First-principles data

* TaWMoP3 (P-6m2), Nb substituting for Ta (site 1 of 2), 1 in 6: HSE06 electronic DOS in a window of about ±0.4 eV centered on the Fermi energy 0.355 states/eV per atom
* Sn3TiS4Te4 (C2/m, #12), P_S, 1 out of 12: PBEsol electronic DOS in a window of about ±0.4 eV centered on the Fermi energy 0.376 states/eV per atom
* ordered Hf0.5Ti0.5As0.5P0.5 (P6_3mc, #186), Se_P, 1 out of 8: HISS electronic DOS in a window of about ±0.4 eV centered on the Fermi energy 0.244 states/eV per atom
* ordered Ta1.75Nb0.25N (P3m1, #156), O_N (site 4 of 4), 1 out of 16: PBEsol electronic DOS in a window of about ±0.4 eV centered on the Fermi energy 0.412 states/eV per atom